Calculated properties

Calculations on the reaction NiCl2* + Si* → NiCl* + SiCl* on Ni/Si-terminated NiSi(010) (axes b < a < c) with harmonic transition-state theory on optB88-vdW//rev-vdW-DF2 (remark: the same calculation in rev-vdW-DF2 missed its lab check on barriers; the barrier may be too low, as DFT didn't follow the whole path) yield a log10(kf/s⁻¹) at 200 °C, per site at unit coverages of 10.0, a log10(kf/s⁻¹) at 300 °C, per site at unit coverages of 10.4, a log10(kf/s⁻¹) at 400 °C, per site at unit coverages of 10.8 and a lg(k_rev/s⁻¹) at 300 °C, site-normalised, unit coverages of 5.0. Calculations on the etch step (*Si)3CH + HCl(g) → (*Si)3CCl + H2(g) (HCl replacing H) on SiC (4H polytype, (000-1) surface, each top C singly H-terminated) (lateral cell size: 0.98 nm²) with transition-state theory on rev-vdW-DF2//r2SCAN+rVV10 (remark: r2SCAN+rVV10 missed its lab check on barriers; on the hexagonally stacked one of this polytype's two terraces) yield a log10 of the reaction rate per free site in s⁻¹ from the gas phase at 1 Torr and 25 °C of -45.8, a log10 of the reaction rate per free site in s⁻¹ from the gas phase at 1 Torr and 250 °C of -24.3, a log10 of the reaction rate per free site in s⁻¹ from the gas phase at 1 Torr and 600 °C of -12.6, a log₁₀ of the surface reaction rate constant k (s⁻¹) from the adsorbed state at 25 °C of -39.5 and a log₁₀ of the surface reaction rate constant k (s⁻¹) from the adsorbed state at 250 °C of -17.1.